Calculated properties

rhombohedral Na3 Sc2 Se3 [R-3m], spin-orbit: if heavy / r2SCAN / phonon-limited resistivity at 300 K along the best direction: 17.32 μΩ cm / ratio of the highest to the lowest resistivity by direction: 11.98 / phonon-limited resistivity at 77 K by Ziman's formula in r2SCAN, with any correction for spin-orbit coupling: 4.01 μΩ cm / rise of the phonon-limited resistivity with temperature at 300 K in r2SCAN, with any correction for spin-orbit coupling: 0.359 % per K / Drude lifetime of the electrons at 300 K in r2SCAN, with any correction for spin-orbit coupling: 19.1 fs / plasma energy in r2SCAN, with any correction for spin-orbit coupling: 3.21 eV
tetragonal Be1 F5 Na3 [I4/mcm] / r2SCAN / shear modulus: 27 GPa / Young's modulus: 69 GPa
tetragonal Au1 Cu1 Si1 Te4 Zn1 [I-4], temperature: 300 / Boltzmann equation in r²SCAN / mean lattice thermal conductivity at 300 K by the Boltzmann equation in r2SCAN: 1.42 W/(m K) / lattice thermal conductivity in its worst direction at 300 K by the Boltzmann equation in r2SCAN: 1.19 W/(m K) / ratio of the best direction's lattice thermal conductivity to the worst's at 300 K by the Boltzmann equation in r2SCAN: 1.29 / mean width of the phonons, as a share of their frequency, at 300 K by the Boltzmann equation in r2SCAN: 4.13 % / share of the lattice thermal conductivity that is tunnelling between modes at 300 K by the Boltzmann equation in r2SCAN: 7.23 %
tetragonal Al2 Hf1 Zn1 [P4/mmm] / r2SCAN / theoretical band gap: 0.00 eV
monoclinic ordered Hg0.25Cd0.5Zn0.25Sb [P2_1], temperature: 600, bands: hse06, carriers: holes, doping: 19 / AMSET without the carriers' screening of phonons (r²SCAN's bands fitted to HSE06's, with spin-orbit coupling) / mobility of holes at 600 K by AMSET: 176 cm²/(V s) / mobility of holes at 600 K by AMSET along the second-best axis: 146 cm²/(V s) / share of polar phonons in the pure crystal's scattering of holes at 600 K: 95 % / rate at which polar phonons scatter holes in the pure crystal at 600 K: 35.2 per ps / mobility with 10¹⁹ holes per cm³ at 600 K by AMSET: 155 cm²/(V s) / conductivity with 10¹⁹ holes per cm³ at 600 K by AMSET: 252 S/cm
monoclinic Br2 Ca2 O1 [P2_1/m] / r2SCAN / formation energy: -2.65 eV per atom
orthorhombic Ge11 N6 Sr14 [Pmn2_1] / r²SCAN+rVV10 / volume: 24.1 Å³ per atom
orthorhombic C4 Mo1 Ti3 [Cmmm], spin-orbit: if heavy / linear response in r²SCAN / electron-phonon coupling λ: 0.74